Computed values

compound, case, functional, remark, highest filled level relative to the vacuum (on the atom's side) [eV], lowest empty level relative to the vacuum (on the atom's side) [eV]
Na (single atom) / free-standing pristine hexagonal SiO2 bilayer, "where it lands, in a periodic sheet of 84 atoms", HSE06+rVV10 on r2SCAN+rVV10 geometries, -, -2.58, -2.27
single Hf atom on freestanding 1H-phase WSe2 monolayer with two Se vacancies on opposite faces at nearest sites, "where it lands, in a periodic sheet of 79 atoms", HSE06+rVV10 on r2SCAN+rVV10 geometries, -, -5.08, -3.47
single Mg adatom on a free-standing h-BN monolayer containing a single N vacancy, "where it lands from above, in a periodic sheet of 71 atoms", HSE06+rVV10 on r2SCAN+rVV10 geometries, -, -3.98, -2.44
one Bi atom on free-standing monolayer h-BN with a six-atom hole (one ring) whose 6 rim atoms each carry one H, "where it lands, in a periodic sheet of 72 atoms", HSE06+rVV10 on r2SCAN+rVV10 geometries, -, -5.77, -2.96
"one Na atom on free-standing monolayer 1H-MoSe2 with two Se vacancies, one in each face and as close as they can be", "where it lands, in a periodic sheet of 79 atoms", HSE06+rVV10 on r2SCAN+rVV10 geometries, -, -4.93, -3.77
single Nb atom on freestanding monolayer h-BN with a tetravacancy (one B and its three nearest neighbours missing), "where it lands, in a periodic sheet of 68 atoms", HSE06+rVV10 on r2SCAN+rVV10 geometries, -, -4.15, -2.31
single Cu atom on freestanding pristine monolayer 1T-HfS2, "where it lands, in a periodic sheet of 48 atoms", r2SCAN+rVV10, the spin state depends on the k-mesh, -5.06, -4.93
single W atom on freestanding 1H-phase MoS2 monolayer with two S vacancies on opposite faces at nearest sites, "where it lands, in a periodic sheet of 79 atoms", HSE06+rVV10 on r2SCAN+rVV10 geometries, -, -5.56, -4.41